CF2 on AlN(0001) where each top Al atom carries either NH2 (three in four) or NH3 (one in four), adsorbed without dissociation, 1.00/nm² by r2SCAN+rVV10 (remark: the slab has an unscreened polarization field; at best metastable, as a reacted form is lower in r2SCAN+rVV10) -> shortest nonbonded distance from adsorbate C to surface N 2.52 Å, largest change in C-F bond length on adsorption 0.023 Å